| Crystal | Symmetry | Case | Method | Remark | Result |
|---|---|---|---|---|---|
| ordered Sn0.5Si2.5N4 | Pm, #6 | v_Si^0 center (site 2 of 5), 28-atom cell, from the pure elements | HSE06 | - | formation enthalpy 7.89 eV |
| LaPtPdIn | P-6m2 | - | PET-MAD-S 1.6 (machine-learned potential) | - | bulk modulus K 86 GPa |
| Na2HgSe2 | I4/mmm, #139 | Ca_Na center, 1 in 10 | HSE06 | - | calculated width of the largest electronic gap close to EF 1.185 eV; calculated HOMO-LUMO gap 0.000 eV |
| (100) LaCu2P2 surface | I4/mmm, #139 | 11.6 Å film | r2SCAN | - | near-Fermi-level density of states (DOS, window half-width ≈ 0.2 eV) 0.262 states/eV per atom |
| (11-20) CoPt surface | R3m, #160 | 6.7 Å film | r²SCAN+rVV10 | - | net spin moment 1.20 μB per atom |
| ZrSnSiGeO8 | I-4m2, #119 | - | BLYP | - | directionally averaged hole effective mass (harmonic mean) 2.777 m_e; isotropic shear modulus μ (Hill approximation) 70.24 GPa; E_VRH 182.7 GPa; C11 273.1 GPa; C12 33.77 GPa; C13 109.6 GPa |
| ordered Al0.5Ga0.5SiO3 | P31m, #157 | - | PBEsol+D3 | doubtful: it includes the strain energy of another functional's geometry | ΔEf -2.51 eV atom⁻¹ |
| Nb2VC2 | C2/m | (001) surface, 5.5 Å film | PET-MAD-S 1.6 (machine-learned potential) | - | surface energy 2.74 J/m² |
| CuCoGaO4 | Imma, #74 | Ge_Co center, 1 in 4 | r²SCAN+rVV10 | not the ground state | near-Fermi-level density of states (DOS, window half-width ≈ 0.4 eV) 0.232 states/eV per atom; electron spin polarization in an energy window around EF -93.55 %; total magnetic moment per cell 15 μ_B; largest atomic spin magnetic moment 2.762 μ_B |
| Sc3SiSe2 | C2/c, #15 | - | r²SCAN+D3(BJ)-ATM | - | near-Fermi-level density of states (DOS, window half-width ≈ 0.4 eV) 0.319 states/eV per atom |
| Be2Ge2PAs3 | C2 | Sn substituting for Ge, 1 in 8 | r²SCAN+rVV10 | - | energy of substitution 0.18 eV |
| (10-10) Ti3N surface | R-3c, #167 | 5.9 Å film | HSE06 | - | work function φ 3.17 eV |
| (101) TaNb4Ga3 surface | I4/mcm, #140 | 11.3 Å film | r2SCAN | - | work function φ 4.05 eV |
| ordered GaTe0.25Se0.5S0.25 | P3m1, #156 | Cl_S center, 1 in 4 | rev-vdW-DF2 | doubtful | energy of substitution 0.64 eV |
| stannite Cu2ZnSiTe4 | I-42m | Au substituting for Zn, 1 in 4 | LDA | - | calculated HOMO-LUMO gap 0.000 eV |
| (11-20) MnCuGa surface | P-6m2, #187 | 4.1 Å film | PBEsol+DMFT | - | largest paramagnetic-state d-shell local moment at long times 3.502 μ_B; largest equal-time local magnetic moment of any d shell 3.647 μ_B |